Computed values

When a C atom (bonded to 2 C and O, and to O of the surface) of intact adsorbed acetylacetone (enol) on clean surface of Al<sub>2</sub>O<sub>3</sub> in the amorphous phase (surface coverage 0.90 nm⁻²) is calculated with r2SCAN on r2SCAN+rVV10 geometries (remark: one small patch, and a learned potential made the glass; at best metastable, as a reacted form is lower), the ground-state QTAIM charge of C is 0.89 e, the atoms-in-molecules (AIM) charge on C with the core vacancy present and its charge counted is -0.16 e and the adsorbate Bader electron gain in the core-hole state (overstates charge transfer) is 0.57.
When a C atom (in a molecule with no bond to the surface; bonded to 2 H, O and C; one of 3 alike) of intact adsorbed (3-aminopropyl)triethoxysilane on α-cristobalite SiO2(101) with 2.4 OSiMe3 and 2.4 OH per nm² (coverage 0.61 per nm²) is calculated with r2SCAN ΔSCF on r2SCAN+rVV10 geometries (remark: its lab check passed, but had no case like this; one of several forms of this termination), the binding energy E<sub>b</sub> of the carbon 1s level with respect to the vacuum level of the surface without adsorbates (calibrated to one measured line) is 291.56 eV.
When perovskite-phase CaTiO<sub>3</sub> with Na occupying 1 of the Ca sites and Ta occupying 1 of the Ti sites in 8 formula units (one quasirandom arrangement, vanishing stress tensor, sp. gr. P1) is calculated with DD-PBE0 on r2SCAN+rVV10 geometries (remark: not checked against measurements), the calculated energy band gap is 4.0 eV.
When an unsupported nanowire of diameter 0.48 nm with its axis along [110], made of tungsten nitride (W<sub>2</sub>N) [I4<sub>1</sub>/amd] (periodic W<sub>6</sub>N<sub>3</sub> cell of 9 atoms, current parallel to the wire, at 300 K) is calculated with RPBE on rescaled r2SCAN geometries (remark: not checked against measurements; partly reconstructed from the ideal cut; functionals differ widely on its moments), the ballistic conductance G<sub>b</sub> with E<sub>F</sub> shifted by -0.2 eV is 1.75 G₀, the ballistic conductance G<sub>b</sub> with E<sub>F</sub> shifted by -0.1 eV is 1.09 G₀, the ballistic conductance G<sub>b</sub> with E<sub>F</sub> shifted by +0.1 eV is 0.944 G₀ and the ballistic conductance G<sub>b</sub> with E<sub>F</sub> shifted by +0.2 eV is 0.641 G₀.
We ran rev-vdW-DF2 on the reaction 1/2 [RhCl(CO)2]2(g) + 1/6 SiH4(g) → Rh(s) + 1/6 SiCl2(g) + 2 CO(g) + 2/3 HCl(g) (remark: this method missed its lab check, putting depositions too far uphill) and found that its ΔE<sub>el</sub> for the reaction is 1.63 eV, its Gibbs free energy of reaction at 200 °C and 1 bar partial pressure of each gas is 0.05 eV, its Gibbs free energy of reaction at 300 °C and 1 bar partial pressure of each gas is -0.25 eV and its Gibbs free energy of reaction at 400 °C and 1 bar partial pressure of each gas is -0.55 eV.
When the gas-phase reaction Hf(CH3O)(MeCp)2(CH3) + SiH3NHSiH3 → Hf(N(SiH3)2)(CH3O)(MeCp)2 + CH4 (second reactant: a molecular model of an imide bridge; surface modeled: silicon nitride) is calculated with PW6B95-D3(BJ)//ωB97X-D3(BJ) (remark: not checked against measurements), the ΔH‡(298 K) relative to separated reactants on the singlet surface is 57.6 kJ mol⁻¹.
When a Hf atom (bonded to 3 N and 2 C, and to 2 O of the surface) of intact adsorbed HfCp(NMe2)3 on hydroxylated monoclinic HfO2(001), with 7.6 bridging OH per nm² (coverage 0.95 per nm²) is calculated with r2SCAN on r2SCAN+rVV10 geometries (remark: partly dissociated, with a bond stretched by over 18%; at best metastable, as a reacted form is lower), the ground-state QTAIM charge of Hf is 2.43 e, the atoms-in-molecules (AIM) charge on Hf with the core vacancy present and its charge counted is 2.41 e and the adsorbate Bader electron gain in the core-hole state (overstates charge transfer) is 0.23.
We ran DFT-HSE06 on vanadium replacing Si neighboring a missing C atom in 4H-SiC (4H polytype, charge +2, spin 1/2, on the hexagonal site of C and the quasi-cubic site of Si, about Cs symmetry, nucleus: Si with 4 C at 1.87 to 1.89 Å, 3.11 Å from the atom with the most spin, mean of 2 alike) (remark: the isotropic part lacks core polarization) and found that its isotropic hyperfine constant a(²⁹Si) is -19.0 MHz and its ²⁹Si dipolar hyperfine coupling T (A∥ = a<sub>iso</sub> + 2T) is -1.36 MHz.
We ran HSE06 on r2SCAN+rVV10 geometries on Hf<sub>0.5</sub>Zr<sub>0.5</sub>O<sub>2</sub>:(Al,Ta) in the polar Pca2₁ phase, on 6.25% and 6.25% of cation sites respectively (polar-phase (001) in-plane lattice, ε<sub>∥</sub> = 0%, this phase in its lowest-energy epitaxial orientation, single quasirandom Hf<sub>14</sub>Zr<sub>14</sub>Al<sub>2</sub>Ta<sub>2</sub>O<sub>64</sub> supercell) (remark: not checked against measurements) and found that its calculated energy band gap (counting any defect levels) is 5.4 eV.
When the S–vacancy complex (S<sub>N</sub>–V<sub>Ga</sub>) in wurtzite GaN (charge 0, spin 1, about C1 symmetry, nucleus: Ga with 4 N at 1.93 to 1.96 Å, 1.93 Å from the atom with the most spin, the lower in isotropic coupling's size of 2 such) is calculated with DFT-HSE06 (remark: the isotropic part lacks core polarization), the ⁶⁹Ga isotropic hyperfine coupling is -50.1 MHz and the ⁶⁹Ga anisotropic hyperfine parameter b (A∥ = a + 2b) is 0.67 MHz.
We ran ωB97X-D3(BJ) on the oxidative addition reaction NiCl<sub>2</sub> + SiH<sub>2</sub>Cl<sub>2</sub> → Ni(SiH<sub>2</sub>Cl)Cl<sub>3</sub> in the gas phase (remark: a species has a lower, rearranged form; an atom bridges the metal and another atom in the product; a species is a high-lying quintet, not what would really form) and found that its d(Si–Cl) of the broken bond in the product is 3.45 angstrom, its product Mayer bond order for the broken silicon–chlorine bond is 0.03, its distance between the newly bonded Ni and Si atoms in the product is 2.79 angstrom, its Mayer bond order between the newly bonded Ni and Si atoms in the product is 0.27, its distance between the newly bonded Ni and Cl atoms in the product is 2.11 angstrom and its Mayer bond order between the newly bonded Ni and Cl atoms in the product is 1.04.
We ran DD-PBE0 + transition-state theory with r2SCAN prefactors on oxygen vacancy in amorphous In–Ga–Zn–O (In:Ga:Zn = 3:1:2) (168-atom supercell, sample 4) (remark: a learned potential made the glass; not checked against measurements; corrected for the glass's own relaxation) and found that its log10 of the diffusion pre-exponential factor D<sub>0</sub> in cm²/s, charge state +2, 100 to 400 °C is -0.2.
When a bilayer of GaSe-type In2SSe (S-In-In-Se from the bottom) on InSe midway between AbbA BaaB and AbbA CbbC stacking (sites lettered from the bottom, anions in capitals, strained to a common lattice) is calculated with rev-vdW-DF2 (remark: not checked against measurements; sensitive to the choice of valence shells), the energy relative to AbbA BaaB stacking is 16.51 meV per unit cell and the d<sub>int</sub> (distance between the layers' facing atomic planes) is 3.107 angstrom.
We ran HSE06 ΔSCF on an O atom (bonded to 2 Al at 1.80 to 1.88 Å, 1 Ga at 1.86 Å and 1 Zn at 1.99 Å; 4.6 Å from the defect's centre; 0.1 Å into the amorphous Al2O3 from the interface) at an O vacancy (charge +2; 0.2 Å into the amorphous InGa3Zn2O8 from the interface) in a stack of amorphous Al<sub>2</sub>O<sub>3</sub> on an amorphous InGa<sub>3</sub>Zn<sub>2</sub>O<sub>8</sub> substrate (remark: atoms' shifts narrowly missed their lab check; one small model of the interface; includes a wider rearrangement of the stack) and found that its O 1s XPS peak shift toward higher binding energy from the average position inside the amorphous Al<sub>2</sub>O<sub>3</sub> before the defect is introduced is 0.92 eV.
We ran r2SCAN+rVV10 on Ba replacing Ge (Ba<sub>Ge</sub>) in cristobalite-like GeSe<sub>2</sub> [I-42d] (remark: this charge state isn't settled) and found that its nearest-neighbor Ba-Se distance (charge state +2) is 3.20 angstrom, its Ba dopant offset from the lattice site at q = +2 is 2.18 angstrom, its nearest-neighbor Ba-Se distance (charge state +1) is 3.08 angstrom, its Ba dopant offset from the lattice site at q = +1 is 2.76 angstrom, its nearest-neighbor Ba-Se distance (charge state 0) is 3.00 angstrom and its Ba dopant offset from the lattice site at q = 0 is 3.10 angstrom.
When Mn replacing Zr (Mn<sub>Zr</sub>) in m-ZrO<sub>2</sub> (charge +1, spin 2, about C1 symmetry, nucleus: O with 1 Mn at 2.05 Å and 3 Zr at 2.16 to 2.48 Å, 2.05 Å from the atom with the most spin) is calculated with DFT-HSE06, the PAW-sphere p spin population of the atom is -0.016 electrons.
We ran BEEF-vdW on rescaled rev-vdW-DF2 geometries on substitutional Mg at a lattice site 3.9 Å below the stepped Ru(10-15) surface (remark: the same calculation in rev-vdW-DF2 missed its lab check on pure metals) and found that its E<sub>f</sub>(Mg_Ru) with respect to solid Mg and Ru is 0.41 eV.
When the step along [010] on the (100) surface of Pt [Fm-3m] (unreconstructed, one layer high, from the vicinal (701) surface with terraces 13.7 Å wide) is calculated with RPBE on rescaled PBEsol geometries (remark: the same calculation in r2SCAN+rVV10 missed its lab check), the formation energy per step-edge period is 130 meV and the step formation energy β per unit length is 32.6 meV/Å.
When the reaction Ir(EtCp)(cod)* + O* → Ir(cod)* + cyclo[C(CH2CH3)(O)CHCHCHCH]* on Ir(211) (cod: 1,5-cyclooctadiene) is calculated with harmonic transition-state theory on optB88-vdW//rev-vdW-DF2 (remark: the same calculation in rev-vdW-DF2 missed its lab check on barriers; an adsorbate's ring lies on the surface, and has nearly left its metal; the saddle is only one stage's, and another may be higher; the barrier may be far too high, as the path may not begin at the reactant's lowest pose; DFT didn't follow the whole path), the log10 of the forward rate coefficient in s⁻¹ per surface site at 200 °C, for unit coverages of the reactants is -6.8, the log10 of the forward rate coefficient in s⁻¹ per surface site at 300 °C, for unit coverages of the reactants is -3.3 and the log10 of the forward rate coefficient in s⁻¹ per surface site at 400 °C, for unit coverages of the reactants is -0.9.
We ran rev-vdW-DF2 on CH<sub>3</sub>C(CH)CH<sub>3</sub>/D0_23-ZrAl<sub>3</sub>(110) (Al-terminated) and found that its shortest C–Al bond length between adsorbate and surface is 2.04 angstrom and its maximum C-C bond length within the adsorbate is 1.50 angstrom.
We ran DFT-PBEsol on Cr at the Σ7 (321)/[-111] symmetric tilt GB in bcc Mo (area per solute atom of 0.93 nm²) (remark: only its sign in r2SCAN was checked against measurements) and found that its ΔW<sub>sep</sub> per solute atom (Rice-Wang), solute at the most stable site of either fracture surface, negative for embrittlement is 0.66 eV.
We ran DD-PBE0 on HSE06 geometries on the Be–vacancy complex (Be<sub>B</sub>–V<sub>N</sub>) in hexagonal BN (expt. lattice, defect charge -1, total spin 1/2, symmetry ≈ C2v) and found that its integrated spin density summed over all B sites is 0.79 electrons, its integrated spin density summed over all Be sites is 0.09 electrons and its integrated spin density summed over all N sites is 0.12 electrons.
When the oxygen vacancy with an added fluorine atom near the interface of monoclinic HfO<sub>2</sub>(001) deposited on amorphous SiO<sub>2</sub> (interface 1, 0.7 Å deep in the monoclinic HfO<sub>2</sub>) is calculated with DFT-r2SCAN (remark: one site in one model; a metastable level in HSE06; its rebonding leaves an atom further out short of a bond; the same calculation in HSE06 missed its lab check), the ε(+1/0) − E<sub>VBM</sub> (monoclinic HfO<sub>2</sub>) is 4.13 eV and the ε(0/-1) − E<sub>VBM</sub> (monoclinic HfO<sub>2</sub>) is 3.85 eV.
We ran r2SCAN+rVV10 on P [Cmce] (A17 type, a < c < b, [001] tensile loading with all other stress components relaxed) and found that its transverse strain ε_[100] under an applied tensile strain of 15% is -1.7 %, its transverse strain ε_[100] under an applied tensile strain of 17.5% is -1.9 %, its transverse strain ε_[100] under an applied tensile strain of 20% is -2.0 %, its transverse strain ε_[100] under an applied tensile strain of 22.5% is -2.1 %, its transverse strain ε_[100] under an applied tensile strain of 25% is -2.2 % and its transverse strain ε_[100] under an applied tensile strain of 27.5% is -2.2 %.